First-principles data

boron phosphide (space group F-43m, no. 216), sheared along [11-2] on (111), cell otherwise free to relax
functional: r2SCAN
d(B–P) of the most stretched bond at shear strain γ = 17.5%: 2.019 Å
d(B–P) of the most stretched bond at shear strain γ = 21%: 2.027 Å
d(B–P) of the most stretched bond at shear strain γ = 24.5%: 2.037 Å
d(B–P) of the most stretched bond at shear strain γ = 28%: 2.045 Å
d(B–P) of the most stretched bond at shear strain γ = 31.5%: 2.055 Å
d(B–P) of the most stretched bond at shear strain γ = 35%: 2.067 Å